First-principles data

Task: estimate the PBE0-D3(BJ)//ωB97X-D3(BJ) result for the gas-phase ion-pair dissociation e⁻ + PbCl3 → PbCl2⁺ + Cl⁻ + e⁻ (remark: not checked against measurements).
Answer: thermochemical threshold energy at 0 K 7.51 eV

Task: estimate the r2SCAN-D4//ωB97X-D3(BJ) result for the gas-phase dissociative ionization e⁻ + Ru(CO)4(CNMe) → Ru(CO)3(CNMe)⁺ + CO + 2 e⁻ (CNMe: methyl isocyanide) (remark: not checked against measurements).
Answer: thermochemical threshold energy at 0 K 8.39 eV

Task: estimate the r2SCAN-D4//ωB97X-D3(BJ) result for the SiHBr2 + Br⁻ channel of DEA to gaseous SiHBr3 (remark: not checked against measurements).
Answer: thermochemical threshold energy at 0 K 0.46 eV

Task: estimate the r2SCAN-D4//ωB97X-D3(BJ) result for the dissociative (e,2e) ionization of gas-phase ZnCl2(CO) to CO⁺ and neutral ZnCl2 (remark: not checked against measurements).
Answer: thermochemical threshold energy at 0 K 14.02 eV